Relaxed structures from a DFT study of these cases:
- interstitial Ta in CoSi2 (Fm-3m)
- off-center Ta on Co's site in CoSi2 (Fm-3m)
- Ta on Si's site in CoSi2 (Fm-3m)
- interstitial Ta next to a vacancy of Co in CoSi2 (Fm-3m)

They can include metastable forms and reference structures, such as a clean host or a free molecule. Learned potentials proposed many of the starting structures, and made any amorphous part.

A periodic cell (Co63Si128Ta), relaxed in r2SCAN:
192
Lattice="0 10.632 10.632 10.632 0 10.632 10.632 10.632 0" pbc="T T T"
Co 2.632 2.632 0
Si 1.34 1.323 1.323
Si 3.979 3.978 1.321
Si 6.648 6.617 1.329
Si 9.399 9.182 1.45
Co 2.632 0 2.632
Co 0.035 2.667 2.667
Co 5.311 2.659 2.659
Co 2.661 5.313 2.66
Co 5.289 7.939 2.693
Si 3.979 1.321 3.978
Si 1.338 3.995 3.995
Si 3.992 3.99 3.99
Si 6.647 3.985 3.985
Si 3.973 6.629 4.003
Si 6.649 6.628 4.004
Si 9.312 6.637 3.994
Si 6.648 9.303 4.015
Si 9.303 9.301 4.025
Si 11.976 9.301 4.013
Si 9.303 11.962 4.025
Si 11.976 11.963 4.013
Co 2.661 2.66 5.313
Co 0.006 5.316 5.316
Co 5.317 5.316 5.316
Co 2.661 7.972 5.319
Co 7.978 7.972 5.318
Co 5.317 10.632 5.323
Co 10.636 10.632 5.325
Co 7.978 13.292 5.318
Si 6.648 1.329 6.617
Si 3.973 4.003 6.629
Si 6.649 4.004 6.628
Si 9.312 3.994 6.637
Si 1.338 6.637 6.637
Si 3.992 6.642 6.642
Si 6.647 6.647 6.647
Si 9.31 6.646 6.646
Si 11.965 6.646 6.646
Si 11.967 9.302 6.648
Si 14.61 9.303 6.631
Si 11.967 11.962 6.648
Si 14.61 11.961 6.631
Si 9.31 14.617 6.646
Si 11.965 14.618 6.646
Si 3.979 9.31 6.654
Si 6.648 9.301 6.654
Si 9.304 9.302 6.655
Si 6.648 11.963 6.654
Si 9.304 11.962 6.655
Co 5.289 2.693 7.939
Co 2.661 5.319 7.972
Co 7.978 5.318 7.972
Co 0.035 7.965 7.965
Co 5.311 7.973 7.973
Co 10.639 7.974 7.974
Co 2.632 10.632 8
Co 7.975 10.632 7.978
Co 13.297 10.632 7.976
Co 18.622 10.632 7.995
Co 10.639 13.29 7.974
Co 7.978 15.946 7.972
Si 9.399 1.45 9.182
Si 17.165 9.182 9.182
Si 17.165 12.082 9.182
Si 6.648 4.015 9.303
Si 9.303 4.025 9.301
Si 11.976 4.013 9.301
Si 11.967 6.648 9.302
Si 14.61 6.631 9.303
Si 3.979 6.654 9.31
Si 6.648 6.654 9.301
Si 9.304 6.655 9.302
Si 1.34 9.309 9.309
Si 4.002 9.3 9.3
Si 6.646 9.302 9.302
Si 9.306 9.304 9.304
Si 11.961 9.305 9.305
Si 14.602 9.302 9.302
Si 4.002 11.964 9.3
Si 6.646 11.962 9.302
Si 9.306 11.96 9.304
Si 11.961 11.959 9.305
Si 14.602 11.961 9.302
Si 6.648 14.61 9.301
Si 9.304 14.609 9.302
Si 11.967 14.616 9.302
Si 14.61 14.633 9.303
Si 9.303 17.239 9.301
Si 11.976 17.251 9.301
Co 5.317 5.323 10.632
Co 10.636 5.325 10.632
Co 2.632 8 10.632
Co 7.975 7.978 10.632
Co 13.297 7.976 10.632
Co 18.622 7.995 10.632
Co 5.317 10.632 10.632
Co 10.632 10.632 10.632
Co 15.99 10.632 10.632
Ta 18.612 10.632 10.632
Co 7.975 13.286 10.632
Co 13.297 13.288 10.632
Co 18.622 13.269 10.632
Co 5.317 15.941 10.632
Co 10.636 15.939 10.632
Si 9.303 4.025 11.962
Si 11.976 4.013 11.963
Si 11.967 6.648 11.962
Si 14.61 6.631 11.961
Si 6.648 6.654 11.963
Si 9.304 6.655 11.962
Si 4.002 9.3 11.964
Si 6.646 9.302 11.962
Si 9.306 9.304 11.96
Si 11.961 9.305 11.959
Si 14.602 9.302 11.961
Si 4.002 11.964 11.964
Si 6.646 11.962 11.962
Si 9.306 11.96 11.96
Si 11.961 11.959 11.959
Si 14.602 11.961 11.961
Si 6.648 14.61 11.963
Si 9.304 14.609 11.962
Si 11.967 14.616 11.962
Si 14.61 14.633 11.961
Si 17.28 14.647 11.961
Si 9.303 17.239 11.962
Si 11.976 17.251 11.963
Si 14.611 17.286 11.953
Si 11.972 19.941 11.955
Si 17.165 9.182 12.082
Si 17.165 12.082 12.082
Si 20.031 12.082 12.082
Co 7.978 5.318 13.292
Co 10.639 7.974 13.29
Co 7.975 10.632 13.286
Co 13.297 10.632 13.288
Co 18.622 10.632 13.269
Co 10.639 13.29 13.29
Co 15.921 13.325 13.325
Co 7.978 15.946 13.292
Co 13.293 15.951 13.292
Co 10.667 18.597 13.299
Co 15.943 18.605 13.291
Si 9.31 6.646 14.617
Si 11.965 6.646 14.618
Si 6.648 9.301 14.61
Si 9.304 9.302 14.609
Si 11.967 9.302 14.616
Si 14.61 9.303 14.633
Si 6.648 11.963 14.61
Si 9.304 11.962 14.609
Si 11.967 11.962 14.616
Si 14.61 11.961 14.633
Si 17.28 11.961 14.647
Si 9.31 14.617 14.617
Si 11.965 14.618 14.618
Si 14.605 14.635 14.635
Si 17.281 14.636 14.636
Si 19.944 14.626 14.626
Si 11.97 17.269 14.627
Si 14.624 17.274 14.622
Si 17.279 17.279 14.616
Si 14.611 19.942 14.61
Co 7.978 7.972 15.946
Co 5.317 10.632 15.941
Co 10.636 10.632 15.939
Co 7.978 13.292 15.946
Co 10.638 15.948 15.948
Co 15.949 15.948 15.948
Co 13.293 18.604 15.945
Co 13.293 13.292 15.951
Si 9.303 9.301 17.239
Si 9.303 11.962 17.239
Si 17.28 19.935 17.249
Si 11.976 9.301 17.251
Si 11.976 11.963 17.251
Si 14.611 11.953 17.286
Si 11.97 14.627 17.269
Si 14.624 14.622 17.274
Si 17.279 14.616 17.279
Si 14.605 17.261 17.261
Si 17.281 17.26 17.26
Si 19.944 17.269 17.269
Co 10.667 13.299 18.597
Co 15.943 13.291 18.605
Co 13.293 15.945 18.604
Co 15.921 18.571 18.571
Si 20.031 19.814 19.814
Si 11.972 11.955 19.941
Si 14.611 14.61 19.942
Si 17.28 17.249 19.935

A periodic cell (Co63Si128Ta), relaxed in r2SCAN:
192
Lattice="0 10.632 10.632 10.632 0 10.632 10.632 10.632 0" pbc="T T T"
Co 5.327 5.327 -0.002
Si 4.009 4.009 1.334
Si 6.641 6.641 1.334
Ta 1.355 1.355 1.355
Si 9.178 9.178 1.437
Co 5.326 2.664 2.664
Co 2.664 5.326 2.664
Co 7.974 5.313 2.66
Co 5.313 7.974 2.66
Co 10.63 7.975 2.655
Co 7.975 10.63 2.655
Si 4.009 1.334 4.009
Si 1.334 4.009 4.009
Si 3.988 3.988 3.988
Si 6.649 3.991 3.991
Si 3.991 6.649 3.991
Si 6.644 6.644 3.985
Si 9.301 6.64 3.993
Si 6.64 9.301 3.993
Si 9.303 9.303 4.019
Si 11.964 9.293 4.025
Si 9.293 11.964 4.025
Si 11.958 11.958 4.055
Co 5.327 -0.002 5.327
Co 2.664 2.664 5.326
Co 7.974 2.66 5.313
Co -0.002 5.327 5.327
Co 5.317 5.317 5.317
Co 2.66 7.974 5.313
Co 7.971 7.971 5.318
Co 13.29 7.961 5.328
Co 10.625 10.625 5.337
Co 7.961 13.29 5.328
Si 6.641 1.334 6.641
Si 3.991 3.991 6.649
Si 6.644 3.985 6.644
Si 9.301 3.993 6.64
Si 1.334 6.641 6.641
Si 3.985 6.644 6.644
Si 6.644 6.644 6.644
Si 9.305 6.644 6.644
Si 11.951 6.646 6.646
Si 3.993 9.301 6.64
Si 6.644 9.305 6.644
Si 14.614 9.305 6.648
Si 6.646 11.951 6.646
Si 9.305 14.614 6.648
Si 9.295 9.295 6.656
Si 11.962 9.297 6.657
Si 9.297 11.962 6.657
Si 11.962 11.962 6.656
Si 14.621 11.96 6.653
Si 11.96 14.621 6.653
Co 5.313 2.66 7.974
Co 10.63 2.655 7.975
Co 2.66 5.313 7.974
Co 7.971 5.318 7.971
Co 13.29 5.328 7.961
Co 5.318 7.971 7.971
Co 10.629 7.976 7.976
Co 15.938 7.97 7.97
Co 2.655 10.63 7.975
Co 7.976 10.629 7.976
Co 13.288 10.633 7.974
Co 5.328 13.29 7.961
Co 10.633 13.288 7.974
Co 7.97 15.938 7.97
Si 9.178 1.437 9.178
Si 1.437 9.178 9.178
Si 6.64 3.993 9.301
Si 9.303 4.019 9.303
Si 11.964 4.025 9.293
Si 3.993 6.64 9.301
Si 6.644 6.644 9.305
Si 14.614 6.648 9.305
Si 9.295 6.656 9.295
Si 11.962 6.657 9.297
Si 4.019 9.303 9.303
Si 6.656 9.295 9.295
Si 9.305 9.305 9.305
Si 11.959 9.303 9.303
Si 14.608 9.301 9.301
Si 17.238 9.299 9.299
Si 4.025 11.964 9.293
Si 6.657 11.962 9.297
Si 9.303 11.959 9.303
Si 11.96 11.96 9.305
Si 14.612 11.963 9.302
Si 17.243 11.963 9.299
Si 6.648 14.614 9.305
Si 9.301 14.608 9.301
Si 11.963 14.612 9.302
Si 14.616 14.616 9.303
Si 9.299 17.238 9.299
Si 11.963 17.243 9.299
Co 7.975 2.655 10.63
Co 10.625 5.337 10.625
Co 2.655 7.975 10.63
Co 7.976 7.976 10.629
Co 13.288 7.974 10.633
Co 5.337 10.625 10.625
Co 10.634 10.634 10.634
Co 15.944 10.63 10.63
Co 7.974 13.288 10.633
Co 13.288 13.288 10.633
Co 10.63 15.944 10.63
Co 15.945 15.945 10.631
Si 9.293 4.025 11.964
Si 11.958 4.055 11.958
Si 6.646 6.646 11.951
Si 9.297 6.657 11.962
Si 11.962 6.656 11.962
Si 14.621 6.653 11.96
Si 4.025 9.293 11.964
Si 6.657 9.297 11.962
Si 9.303 9.303 11.959
Si 11.96 9.305 11.96
Si 14.612 9.302 11.963
Si 17.243 9.299 11.963
Si 4.055 11.958 11.958
Si 6.656 11.962 11.962
Si 9.305 11.96 11.96
Si 11.961 11.961 11.961
Si 14.613 11.962 11.962
Si 17.248 11.96 11.96
Si 19.851 12.041 12.041
Si 6.653 14.621 11.96
Si 9.302 14.612 11.963
Si 11.962 14.613 11.962
Si 14.616 14.616 11.96
Si 17.269 14.624 11.959
Si 9.299 17.243 11.963
Si 11.96 17.248 11.96
Si 14.624 17.269 11.959
Si 12.041 19.851 12.041
Co 7.961 5.328 13.29
Co 5.328 7.961 13.29
Co 10.633 7.974 13.288
Co 7.974 10.633 13.288
Co 13.288 10.633 13.288
Co 10.633 13.288 13.288
Co 15.947 13.29 13.29
Co 21.244 13.331 13.331
Co 13.29 15.947 13.29
Co 13.331 21.244 13.331
Si 9.305 6.648 14.614
Si 11.96 6.653 14.621
Si 6.648 9.305 14.614
Si 9.301 9.301 14.608
Si 11.963 9.302 14.612
Si 14.616 9.303 14.616
Si 6.653 11.96 14.621
Si 9.302 11.963 14.612
Si 11.962 11.962 14.613
Si 14.616 11.96 14.616
Si 17.269 11.959 14.624
Si 9.303 14.616 14.616
Si 11.96 14.616 14.616
Si 14.618 14.618 14.618
Si 17.273 14.617 14.617
Si 11.959 17.269 14.624
Si 14.617 17.273 14.617
Si 17.273 17.273 14.625
Si 19.901 14.653 14.653
Si 14.653 19.901 14.653
Co 7.97 7.97 15.938
Co 10.63 10.63 15.944
Co 15.945 10.631 15.945
Co 13.29 13.29 15.947
Co 10.631 15.945 15.945
Co 15.947 15.947 15.947
Si 9.299 9.299 17.238
Si 11.963 9.299 17.243
Si 9.299 11.963 17.243
Si 11.96 11.96 17.248
Si 14.624 11.959 17.269
Si 11.959 14.624 17.269
Si 14.617 14.617 17.273
Si 17.273 14.625 17.273
Si 14.625 17.273 17.273
Si 17.279 17.279 17.279
Si 19.921 17.272 17.272
Si 17.272 19.921 17.272
Co 21.254 18.598 18.598
Co 18.598 21.254 18.598
Si 19.821 19.821 19.821
Si 12.041 12.041 19.851
Si 14.653 14.653 19.901
Si 17.272 17.272 19.921
Co 13.331 13.331 21.244
Si 21.204 21.204 21.204
Co 18.598 18.598 21.254
